1. the gas-phase ion-pair formation e⁻ + OsO2Cl2 → OsOCl2⁺ + O⁻ + e⁻: CCSD(T)//ωB97X-D3(BJ) (remark: not checked against measurements; some of this molecule's thresholds have a large triples correction) Eth (thermochemical, 0 K) 12.53 eV